DFT results

## breakup of surface-bound SiHCl2 into surface-bound SiCl2 and H fragments on (021)-oriented, Si-terminated C49 TiSi2 (crystal axes chosen so that a < c < b)
rev-vdW-DF2 results
remark: this method missed its lab check
activation energy from the adsorbed reactant: 0.46 eV

## H2O2/Si(100)-(2×1) with NH2 and H on opposite ends of each dimer and every NH2 on the same side of the row, not dissociated, surface concentration 0.85E14 cm-2
r2SCAN+rVV10 results
remark: not checked against measurements; at best metastable, as a reacted form is lower in r2SCAN+rVV10
E_slab+ads − E_slab − E_ads,free: -0.66 eV

## gaseous MnO(OH)⁺, quartet, cation of: hydroxooxomanganese
ωB97X-D3(BJ) results
zero-point energy EZP: 0.405 eV

## Si44N62H26 supercell representing amorphous SiN:H with 20 at% H, reaction Si-H + H2 → Si-H + H2 of one molecule with one Si-H bond, single representative site, d(Si–H) = 1.45 Å, attacked Si coordination: 1 H + 3 N, leaving H coordination: 1 Si
transition-state theory on r2SCAN+rVV10 results
remark: not checked against measurements; the glass is a bond-switching model; a higher saddle may lie on the way; no tunnelling or back reaction
common logarithm of the preexponential factor A in s⁻¹ (T = 25 °C, zero-point contribution included): 12.7
log₁₀ of the elementary-step rate constant in s⁻¹ once the molecule has reached the bond, at 400 °C: -3.5
log10 per-bond rate (s⁻¹, equilibrated with 1 bar of gas, 400 °C): -14.3
common logarithm of the preexponential factor A in s⁻¹ (T = 400 °C, zero-point contribution included): 12.5
log₁₀ of the elementary-step rate constant in s⁻¹ once the molecule has reached the bond, at 900 °C: 3.1
log10 per-bond rate (s⁻¹, equilibrated with 1 bar of gas, 900 °C): -5.6

## MoP (No. 187), freestanding 1.2-nm-diameter nanowire oriented along the [10-10] direction, 44 atoms/cell, cell formula Mo22P22
PBEsol on rescaled r2SCAN geometries results
remark: functionals differ widely on its moments
maximum atomic magnetic moment: 0.33 μ_B
lowest signed atom-resolved magnetic moment (positive along the largest moment): -0.09 μ_B
net total of the atom-resolved magnetic moments (44-atom cell): 0.89 μ_B

## CF2O adsorbed on Cu(111)
rev-vdW-DF2 results
remark: this method missed its lab check
chemisorption or physisorption energy (negative if bound): -0.17 eV
formation energy ΔEf with respect to gaseous H2O, CH4, HF and H2: 2.59 eV

## gas-phase dissociative electron attachment e⁻ + ZrCp → Zr⁻ + Cp
B2GP-PLYP-D3(BJ)//ωB97X-D3(BJ) results
remark: not checked against measurements; a ground state's spin is unsure; an atom's spin-orbit lowering may be too small
thermochemical threshold at 0 K: 3.90 eV

## isolated neutral Ti–Sn atom pair, lowest electronic state found, relative to the separated-atom limit
scalar-relativistic Hartree-Fock results
remark: not checked against measurements
E_int at R = 0.6 Å: 1046.0 eV
E_int at R = 0.7 Å: 605.3 eV
E_int at R = 0.8 Å: 374.1 eV
E_int at R = 0.9 Å: 243.8 eV
E_int at R = 1 Å: 164.8 eV
E_int at R = 1.1 Å: 113.3 eV

## a-In–Ga–Zn–O with cation ratio In:Ga:Zn = 1:3:2, Zn atom (neighbours O at 1.96, 2.00 and 2.00 Å; H at 1.69 and 2.07 Å; nearest metal Ga at 2.94 Å; 1.69 Å from the defect) at an O vacancy holding two H (charge 0; as two H on metals; the missing O was bonded to 1 In, 1 Ga and 2 Zn; nearest metals Zn at 1.7 Å, Ga at 1.9 Å, Zn at 2.3 Å, In at 2.4 Å and Zn at 3.5 Å)
r2SCAN results
remark: not checked against measurements; a learned potential made the glass; with the core hole its sign may differ
Zn 1s binding energy shift in the initial-state approximation, relative to the Zn mean in the pristine film: 0.43 eV
Zn 1s BE shift (initial state only, same atom, defective minus pristine): 0.67 eV

## the gas-phase insertion SiH2I2 + SiH2 → SiH2ISiH2I
ωB97X-D3(BJ) results
Si–I distance in the product (broken bond): 3.80 angstrom
Mayer bond order between the formerly bonded Si and I atoms in the product: 0.03
Si-Si distance (new bond in the product): 2.31 Å
Si-Si Mayer bond order (new bond in the product): 0.93
r_Si–I (new bond, product geometry): 2.43 angstrom
Si-I Mayer BO (bond formed, product): 1.12

## clean (100) surface of Si0.5Ge0.5 with p(2×2) ordering of buckled dimers, reaction SiH3Cl → SiH3* + Cl*, surface cell area 1.22 nm²
r2SCAN+rVV10 results
remark: one random arrangement of the alloy
d(Cl–Si) of the new bond in the product: 2.10 angstrom
d(Si–Ge) of the new bond in the product: 2.38 angstrom

## Si–Si bond oxidation by H2O2 in the presence of HCl in water (Si(SiH3)F2-SiH3 cluster model of Si), 3 additional explicit water molecules, 1 M preassociated etchant, stepwise oxidation
LC-ωPBE-D3(BJ)/SMD//B3LYP-D4 results
remark: this method missed its lab check
ΔG(separated reactants → reactant complex) at 25 °C: 20.4 kJ/mol
Gibbs free energy change for forming the intermediate adduct from the separated reactants at 25 °C: 54.0 kJ/mol
ΔG(25 °C) for separated reactants → TS2 (Si–Si and O–O cleavage with Si–O formation and H transfer): 92.7 kJ/mol
G(product complex) − G(separated reactants) at 25 °C: -532.9 kJ/mol

## the gas-phase ion-pair formation e⁻ + IrMeF3 → IrMeF2⁺ + F⁻ + e⁻
PBE0-D3(BJ)//ωB97X-D3(BJ) results
remark: not checked against measurements; a ground state's spin is unsure
thermochemical threshold at 0 K: 9.26 eV

## amorphous Si3N4 with 4.3×10¹⁴ cm⁻² NH2 and 4.3×10¹⁴ cm⁻² NH, reaction [C2H3O2]* + Mo(NMe2)4 → NMe2* + [C2H3O2]Mo(NMe2)3 (Mo(NMe2)4 = tetrakis(dimethylamido)molybdenum) at a full inhibitor layer of acetic acid (bound by AcOH + NH2* → C2H3O2* + NH3; 4.3 per nm²), less one molecule per cell,, A = 1.16 nm², P = 10 Pa
transition-state theory on HSE06-D3(BJ)//r2SCAN+rVV10 results
remark: not checked against measurements; an unconfirmed saddle; its edge-sharing tetrahedra may be unusually reactive; one patch of a glass that a learned potential made; the slab has a lower form; with estimated vibrations
log10(net TOF / s⁻¹) at 150 °C, without competing reactions: -26.8
log10(net TOF / s⁻¹) at 250 °C, without competing reactions: -22.6
log10(net TOF / s⁻¹) at 350 °C, without competing reactions: -19.8

## amorphous InGaO_x (In/Ga = 1/2), O atom (bonded to 3 Ga; to 1 In and 3 Ga without the defect; 3.71 Å from the defect) at an O vacancy (charge +2; the missing O was bonded to 1 In and 2 Ga; nearest metals In at 1.9 Å, Ga at 2.0 Å, Ga at 2.1 Å, In at 3.3 Å and In at 3.4 Å)
HSE06 on r2SCAN geometries results
remark: such values missed their lab check; a learned potential made the glass; includes a lasting rearrangement of the glass
¹⁷O quadrupolar coupling constant C_Q: 6.68 MHz

## reaction TaCp(NH)(CO)* → TaCp(CO)* + NH* on N-terminated ε-TaN(10-11)
rev-vdW-DF2 results
remark: this method puts whole depositions too far uphill
energy of reaction with all species adsorbed separately: -0.57 eV

## YF3(010), ligand transfer F* + Hhfac → hfac* + HF, which hands hfac to a top Y atom (originally bonded to 8 F), 1.66 nm² supercell
r2SCAN+rVV10 results
remark: this method missed its lab check on barriers
forward activation barrier starting from the adsorbed reactant: 0.69 eV
ETS relative to the separated reactants: -0.58 eV
reverse activation energy from the adsorbed products: 0.11 eV

## cleavage of the Si–C bond in SiF3-CH2SiH3 (model cluster for SiC or SiCO) by aqueous F⁻, extra explicit waters: 3, etchant: 1 M, mechanism: associative
ωB97M-V/SMD//B3LYP-D4 results
remark: this method missed its lab check
ΔE_elec of the reactant complex vs. separated reactants: -21.2 kJ/mol
electronic energy of the first intermediate (adduct) relative to the separated reactants: -80.5 kJ/mol
ΔE‡_elec (separated reactants → TS2, Si–O bond formation): -62.1 kJ/mol
electronic energy of the second intermediate (adduct) relative to the isolated reactants: -71.9 kJ/mol
Eel(TS3, Si–C breaking and H transfer) − Eel(separated reactants): 43.6 kJ/mol
Eel(product complex) − Eel(separated reactants): -169.8 kJ/mol

## amorphous HfO2 between Pt(111) electrodes, O atom (bonded to 4 Hf at 2.12 to 2.25 Å; 5.2 Å into the amorphous HfO2 from the electrode's outer plane) in a stack
r2SCAN results
remark: one small model of the interface; the stack has a lower, rebuilt form
topological (Bader) charge of O in the ground state: -1.35 e
core-hole-induced increase in on-site electron occupation for bands within about 1 eV of EF: 0.00

## O-site N dopant in amorphous InGaZnO (In/Ga/Zn = 3/1/1), in place of an O atom that had three In nearest neighbors at 2.09, 2.12 and 2.15 Å
HSE06 results
remark: a learned potential made the glass; not checked against measurements, and a related check on crystals missed; a single hole may be bound too weakly; one site in one model
donor ionization energy (1+/0): 0.73 eV
Ec − ε(0/1-): 0.06 eV
ε(1+/0) − Ev: 1.59 eV
acceptor ionization energy (0/1-): 2.27 eV

## CuAl2 (I4/mcm), free-standing 1.35 nm diameter [100] nanowire, 60 atoms per repeat, as Al40Cu20
r2SCAN results
remark: partly reconstructed from the ideal cut
Fermi-level DOS per atom: 0.421 states/(eV atom)

## bare (111)-oriented gold surface, ordered monolayer of the phosphonic acid C8H19O3P (R-PO(OH)2 → RPO3H* + ½ H2, R = octyl), molecules packed at 3.43 per nm², 1 to a cell
optB88-vdW on rev-vdW-DF2 geometries results
remark: not checked against measurements; noisy by about 0.05 eV; without the herringbone reconstruction
bare-surface work function Φ0: 5.48 eV

## α-quartz SiO2(0001) slab terminated with 9.7 fluorine atoms per nm², etch step (*O)SiF3 + HCl(g) → *OH + SiClF3(g) (HCl breaking the last Si-O back bond; once the site has reacted with 1 HF), cell area 1.44 nm²
transition-state theory on HSE06-D3(BJ)//r2SCAN+rVV10 with a CCSD(T) cluster correction results
remark: r2SCAN+rVV10 missed its lab check on barriers; a higher saddle may lie on the way
log10 of the reaction rate per free site in s⁻¹ from the gas phase at 1 Torr and 25 °C: -27.4
log10 of the reaction rate per free site in s⁻¹ from the gas phase at 1 Torr and 250 °C: -14.9
log10 of the reaction rate per free site in s⁻¹ from the gas phase at 1 Torr and 600 °C: -8.2
log10 of the rate constant in s⁻¹ for reaction from the adsorbed state at 25 °C: -21.4
log10 of the rate constant in s⁻¹ for reaction from the adsorbed state at 250 °C: -7.9

## the reaction Al(CH3)3Br* → Al(CH3)2Br* + CH3* on Mo(321)
harmonic transition-state theory on RPBE//rev-vdW-DF2 results
remark: the saddle is mainly another motion than the bond's breaking
log10 k_fwd (s⁻¹) at 200 °C: 10.3
log10 k_fwd (s⁻¹) at 300 °C: 10.7
log10 k_fwd (s⁻¹) at 400 °C: 10.9
log10 kb (s⁻¹ per site, unit coverages) at 300 °C: 0.5

## o-ZrO2 (Pca2₁, polar), film orientation (001), biaxial strain -2%, switching mode uniform, path via tetragonal
r2SCAN results
remark: not checked against measurements
activation barrier for ferroelectric switching: 45.4 meV per formula unit
ferroelectric polarization Ps along c, half of the total reversal 2P_s: 59.1 μC/cm²

## Ti at the Cu(111)/Ta2N(0001) coincidence interface (trigonal Ta2N, Ta-terminated), 0.72 nm² of interface per solute atom, surface cell ratio 13:9, relative rotation 13.9°, residual Ta2N strain -1.2% / -1.2%
PBEsol results
remark: the same calculation in r2SCAN missed its lab check; an idealized interface, with no sites tried inside the Ta2N; the conductor would break within itself first
Rice-Wang change in work of separation per solute atom, solute on the Ta2N fracture surface (negative if embrittling): 0.57 eV

## reaction cyclo[CCHCHCHCH]* → cyclo[CCCHCHCH]* + H* on Si-terminated ZrSi2(021) (axes c < a < b)
r2SCAN+rVV10//rev-vdW-DF2 results
remark: the same calculation in rev-vdW-DF2 missed its lab check
activation energy from the adsorbed reactant: 0.84 eV

## gas-phase reaction WO2H2 → WO2H + H
PBE0-D3(BJ) results
W-H bond length to the leaving ligand in the reactant: 1.724 angstrom
total Mayer-Wiberg bond order to the leaving ligand: 0.79
relaxed force constant (1/compliance constant) of the scissile bond: 232 N/m
atoms-in-molecules (AIM) charge on the leaving ligand in the reactant: -0.39 e
electronic dissociation energy with fragments kept at their geometries in the reactant: 345 kJ/mol

## bare TiN(100), MoCl5 adsorbed on a full inhibitor layer of benzenethiol (bound by PhSH → C6H5S* + ½ H2; 2.8 per nm²), less one molecule per cell,, 1.78 nm² cell
transition-state theory on optB88-vdW//r2SCAN+rVV10 results
remark: not checked against measurements; the inhibitors move aside, over an unknown barrier; with estimated vibrations
Arrhenius E_des for intact molecular desorption at 400 °C: 4.89 eV
log10(k_des/s⁻¹) for molecular desorption at 250 °C: -27.9
log10(k_des/s⁻¹) for molecular desorption at 400 °C: -17.4
log10(k_des/s⁻¹) for molecular desorption at 550 °C: -10.7

## Ru (0001), bare, reaction Hf(MeCp)2Me(OMe) → C14H19HfO* + H* (by C-H scission; Hf(MeCp)2Me(OMe) = methoxo(methyl)bis(methylcyclopentadienyl)hafnium) at a full inhibitor layer of aniline (bound by aniline → C6H6N* + ½ H2; 1.9 per nm²), surface cell area 1.57 nm²
rev-vdW-DF2//r2SCAN+rVV10 results
remark: not checked against measurements
apparent activation energy relative to the separated reactants: -0.24 eV
ETS − EIS, with the adsorbed state as initial state (IS): 0.66 eV
ΔETS = ETS(with inhibitor) − ETS(without inhibitor), best site on each surface: 1.49 eV
ΔE, separated reactants → adsorbed products: -1.02 eV

## the gas-phase reaction [Mg(SMe)2]2 → 2 Mg(SMe)2
ωB97M-V//PBE0-D3(BJ) results
remark: not checked against measurements
Δ_dissH(298 K): 210.2 kJ/mol
ΔG (298 K, 1 bar): 148 kJ/mol
ΔG (500 K, 1 bar): 107 kJ/mol
ΔG (700 K, 1 bar): 69 kJ/mol

## bixbyite In2O3 (No. 206), C_O–C_O pair, charge +2, C2 symmetry, local vibrational mode: the only one, mainly a stretch of C-C
r2SCAN results
remark: its lab check passed, but had no case like this
harmonic vibrational frequency shift on substituting ¹³C for both ¹²C atoms of the defect: -73.6 1/cm